{"compound": "vacant O site near the boundary between a nitrided SiO2 film and the polar faces of the 4H polytype of SiC", "system": "5.4 Å into the amorphous SiO2 from interface 2, the C face, (000-1), of 4H-SiC against nitrided SiO2, at a site bonded to 2 Si, Fermi level at the VBM of 4H-SiC, against O2 molecules", "method": "r2SCAN", "remark": "one site in one model; its rebonding leaves an atom further out short of a bond; not converged with the cell's size; not checked against measurements", "formation energy for a defect charge of +2 [eV]": 4.84}
{"compound": "amorphous Si2N2O with 1.7 NH2, 3.4 OH and 3.4 NH per nm²", "system": "etch step (*NH)(*O)SiF2 + HCl(g) → (*NH)SiClF2 + *OH (HCl breaking the Si-O back bond; once the site has reacted with 1 HF), at the Si that starts bonded to F at 1.58, F at 1.60, O at 1.62 and N at 1.68 Å, whose 1.62 Å bond breaks, 1.18 nm² cell", "method": "r2SCAN+rVV10", "remark": "this method missed its lab check on barriers; a higher saddle may lie on the way; its edge-sharing tetrahedra may be unusually reactive; one patch of a glass that a learned potential made; one site of one small amorphous model; the saddle covers only a later part of the step; the surface is metastable, as it has a lower form", "transition-state energy relative to the separated reactants [eV]": 1.02}